Mg7PTe8 [Cm, No. 8] (distant pair) was studied in HSE06 hybrid DFT, where its computed largest E_g near the Fermi energy equals 1.120 eV, its computed HOMO-LUMO gap equals 1.120 eV and its pair association energy (negative favors association) equals -0.170 eV.